Compound; Space group; Case; Functional; Remark; Result
Si₄TaTi; F222; (1 1 0) slab, 4.1 Å film; r2SCAN+rVV10; -; density of states within about 0.2 eV of the Fermi level 0.475 states/eV per atom
Re3Ni; -; (0001) film, about 9 Å thick, with Pt for the outermost Ni; revPBE; -; density of states within about 0.2 eV of the Fermi level 0.591 states/eV per atom
Nb2Cr2CN; P4mm; (110) surface, 8.5 Å film; LDA; doubtful; density of states within about 0.2 eV of the Fermi level 0.629 states/eV per atom
VTaC2; R-3m; (10-10) surface, 3.6 Å film; r²SCAN; -; density of states within about 0.2 eV of the Fermi level 0.534 states/eV per atom
PdNiSi2; P21/m; (010) surface, 6.8 Å film; PBE; -; density of states within about 0.2 eV of the Fermi level 0.437 states/eV per atom
C₂NTa₆; P312; (11-20) slab, 8.1 Å film; r²SCAN; -; density of states within about 0.2 eV of the Fermi level 0.546 states/eV per atom
FeLi₂NiO₄; I-4m2; (1 0 0) slab, 5.9 Å film; LDA; -; "density of states within about 0.2 eV of the Fermi level 0.537 states/eV per atom; spin polarisation near the Fermi level -52.53 %; largest spin moment on one atom 2.666 μB"
GeNi₂Si; P2₁/m; (0 1 0) slab, 3.4 Å film; RPBE; -; density of states within about 0.2 eV of the Fermi level 0.646 states/eV per atom
Ga₂Ni₃Sn₂; C2/m; -; PBE; -; density of states within about 0.2 eV of the Fermi level 0.336 states/eV per atom
CoNiSi2; P21; (001) surface, 8.8 Å film; r2SCAN+rVV10; -; density of states within about 0.2 eV of the Fermi level 0.472 states/eV per atom
NbP₂Ta; Pmm2; -; PBE; doubtful; density of states within about 0.2 eV of the Fermi level 0.107 states/eV per atom
TiW2; Fmmm; (001) surface, 6.7 Å film; PBEsol; -; density of states within about 0.2 eV of the Fermi level 1.010 states/eV per atom